{"formula": "a free-standing (001) film of 6 cation layers cut from monoclinic (P21/c) Hf0.5Zr0.5O2", "case": "Hf and Zr in alternate planes, at +1.5% biaxial strain, bare", "xc": "LDA on r2SCAN+rVV10 geometries", "remark": "not checked against measurements", "surface energy (mean of both faces, relative to the equally strained crystal) [J/m2]": 1.92, "E − E_bulk(monoclinic P21/c, unstrained) [meV per cation]": 588.6, "E_rel of the parent bulk at equal strain (ref. unstrained bulk m-phase, P21/c) [meV per cation]": 41.2, "vacuum-level difference ΔE_vac between the two sides (absolute value) [eV]": 0.07}
{"formula": "free-standing (111) slab of monoclinic (P21/c) ZrO₂ with 5 cation layers", "case": "1 O per face in a 49 Å² surface unit cell, each replaced with 2 F", "xc": "r2SCAN on r2SCAN+rVV10 geometries", "remark": "not checked against measurements", "surface energy (mean of both faces, relative to the crystal and free HF and H2O at 0 K) [J/m2]": 0.58, "energy with respect to the bulk monoclinic (P21/c) phase and isolated HF and H₂O molecules at 0 K [meV per cation]": 178.0, "substitution energy per O replaced with 2 F, relative to the clean slab, with HF as reactant and H₂O as by-product (negative if exothermic) [eV]": -2.354, "vacuum-level difference ΔE_vac between the two sides (absolute value) [eV]": 0.00}
{"formula": "free-standing (001) slab of polar orthorhombic (Pca21) HfO₂ with 6 cation layers", "case": "polar axis: c, biaxial strain: +1.5%, adsorbates per 27 Å² cell: 1 OH⁻ (positive face) + 1 H⁺ (negative face)", "xc": "r2SCAN+rVV10", "remark": "not checked against measurements", "surface energy (mean of both faces, relative to the equally strained crystal and free H2O at 0 K) [J/m2]": 1.54, "energy relative to the bulk monoclinic (P21/c) phase without strain and free H2O at 0 K [meV per cation]": 498.9, "E_rel of the parent bulk at equal strain (ref. unstrained bulk m-phase, P21/c) [meV per cation]": 67.4}